Computed values

| compound | space group | functional | calculated E_g (direct) [eV] |
|---|---|---|---|
| Mg4AlNbO8 | F-43m | HSE06 | 5.340 |